Simulation summary

Cd7STe6 in R3m by PET-OMAD-S (machine-learned potential) => E_form -0.39 eV per atom